First-principles data

Task: estimate the DFT (r2SCAN) result for Ga3Cu4RhLa2 in No. 115.
Answer: average QTAIM atomic volume of La 21.6 Å³, average QTAIM atomic volume of Rh 20.5 Å³, average QTAIM atomic volume of Cu 16.0 Å³ and average QTAIM atomic volume of Ga 17.6 Å³

Q: What does r2SCAN+rVV10 give for C13H12N2O in P-1?
A: The average QTAIM atomic volume of C is 9.9 Å³, the average QTAIM atomic volume of H is 6.0 Å³, the average QTAIM atomic volume of O is 17.0 Å³ and the average QTAIM atomic volume of N is 14.0 Å³.

Q: What does DFT (r2SCAN) give for Zr3Se in I-4?
A: The average QTAIM atomic volume of Zr is 19.8 Å³ and the average QTAIM atomic volume of Se is 23.6 Å³.

Task: estimate the DFT (r2SCAN) result for Pd5Rh2La4 in No. 10.
Answer: average QTAIM atomic volume of La 20.9 Å³, average QTAIM atomic volume of Rh 22.0 Å³ and average QTAIM atomic volume of Pd 22.6 Å³

Q: What does DFT (r2SCAN) give for BaIn2Al in Cmcm?
A: The average QTAIM atomic volume of Ba is 30.0 Å³, the average QTAIM atomic volume of In is 33.4 Å³ and the average QTAIM atomic volume of Al is 21.7 Å³.

Task: estimate the DFT (r2SCAN) result for In3IrBa in No. 62.
Answer: average QTAIM atomic volume of Ba 28.4 Å³, average QTAIM atomic volume of Ir 26.1 Å³ and average QTAIM atomic volume of In 25.0 Å³

Q: What does r2SCAN+rVV10 give for LiNa2Rb3I6 in No. 12?
A: The average QTAIM atomic volume of Rb is 29.8 Å³, the average QTAIM atomic volume of Na is 10.5 Å³, the average QTAIM atomic volume of Li is 4.8 Å³ and the average QTAIM atomic volume of I is 58.5 Å³.

Task: estimate the DFT (r2SCAN) result for Ca5Sr3 in No. 99.
Answer: average QTAIM atomic volume of Sr 37.5 Å³ and average QTAIM atomic volume of Ca 54.2 Å³

Task: estimate the DFT (r2SCAN) result for Li6Rb5B11O22 in No. 5.
Answer: average QTAIM atomic volume of Rb 27.0 Å³, average QTAIM atomic volume of Li 3.1 Å³, average QTAIM atomic volume of B 1.5 Å³ and average QTAIM atomic volume of O 16.8 Å³

Q: What does DFT (r2SCAN) give for ZnNi2Sc2 in No. 127?
A: The average QTAIM atomic volume of Sc is 11.0 Å³, the average QTAIM atomic volume of Ni is 18.8 Å³ and the average QTAIM atomic volume of Zn is 19.4 Å³.

Task: estimate the DFT (r2SCAN) result for Y2Rh5Zn2In in P4/mbm.
Answer: average QTAIM atomic volume of Y 14.3 Å³, average QTAIM atomic volume of Rh 19.8 Å³, average QTAIM atomic volume of Zn 11.9 Å³ and average QTAIM atomic volume of In 17.0 Å³

Q: What does r2SCAN+rVV10 give for ZrZnBa2S5 in No. 36?
A: The average QTAIM atomic volume of Ba is 25.4 Å³, the average QTAIM atomic volume of Zn is 13.4 Å³, the average QTAIM atomic volume of Zr is 12.8 Å³ and the average QTAIM atomic volume of S is 29.1 Å³.